RbLuCdSe3 (Cmcm, No. 63)
functional: r²SCAN+rVV10
electrons per atom (filled shells, Rb 4p): 6.0
band centre from the valence band top (filled shells, Rb 4p): -10.63 eV
electrons per atom (filled shells, Lu 5d): 1.9
electrons per atom (filled shells, Lu 4f): 14
band centre from the valence band top (filled shells, Lu 4f): -4.44 eV
electrons per atom (filled shells, Cd 4d): 10